1. Al4GeO8 (C2/m, monoclinic), holes: HSE06+SOC (remark: The holes are so heavy that they may hop rather than move in bands, which the calculation assumes) thermopower S with 1e+18 carriers/cm³ at 600 K 766 μV K⁻¹, thermopower S with 1e+19 carriers/cm³ at 600 K 568 μV K⁻¹, thermopower S with 1e+20 carriers/cm³ at 600 K 369 μV K⁻¹, thermopower S with 1e+21 carriers/cm³ at 600 K 171 μV K⁻¹
2. Ti2CuO5 (C2/c, monoclinic): DFT (r2SCAN) average on-site force constant of Cu 170 N/m, average on-site force constant of Ti 357 N/m, average on-site force constant of O 206 N/m
3. Ca2MnSbO6 (P-1): r2SCAN+U root-mean-square displacement of Ca along one axis at 0 K 0.048 angstrom, root-mean-square displacement of Mn along one axis at 0 K 0.037 angstrom, root-mean-square displacement of Sb along one axis at 0 K 0.028 angstrom, root-mean-square displacement of O along one axis at 0 K 0.056 angstrom
4. Zn2Sn2As3P (C2): r2SCAN and r2SCAN+rVV10 total (electronic + ionic) dielectric constant 15
5. AuAsO3 (C2/m, monoclinic), holes: r2SCAN+SOC (remark: The undoped crystal's own electrons and holes change the coefficient by 10 μV/K or more up to 10²⁰ per cm³ at 300 K, up to 10²⁰ at 600 K and up to 10²¹ at 900 K, and the second set's often at heavier doping and lower temperature too. Those values, of which some even have their sign reversed, hang on the overlap, and on giving electrons and holes the same relaxation time. r2SCAN can close a real gap. HSE06 gives these bands a gap of 0.30 eV) thermopower S with 1e+18 carriers/cm³ at 900 K -21 μV K⁻¹, thermopower S with 1e+19 carriers/cm³ at 900 K -18 μV K⁻¹, thermopower S with 1e+20 carriers/cm³ at 900 K 9 μV K⁻¹, thermopower S with 1e+21 carriers/cm³ at 900 K 75 μV K⁻¹
6. Ti6O (P-31m, trigonal), temperature: 600 K: DFT (r2SCAN) (remark: metallic, and in good metals electrons carry most of the heat; by r2SCAN, their part is 11 W/(m K) at 300 K; the lattice part leaves out scattering by electrons, so may be too high) κL along a in a single 100 nm grain 5.8 W/mK, b-axis lattice thermal conductivity of a single 100 nm grain 5.8 W/mK, c-axis lattice thermal conductivity of a single 100 nm grain 6.8 W/mK
7. SmMnO3 (Pnma), at 300 K: r2SCAN+U κL along a in a single 100 nm grain 3.6 W/mK, b-axis lattice thermal conductivity of a single 100 nm grain 5.4 W/mK, c-axis lattice thermal conductivity of a single 100 nm grain 4.0 W/mK
8. Sn12EuNa10 (I-43m, cubic): r2SCAN and PBEsol+U strongest IR peak position 151 1/cm, integrated IR intensity (strongest peak) 937 km/mol, sum of IR intensities 3420 km/mol, ωLO,max 169 1/cm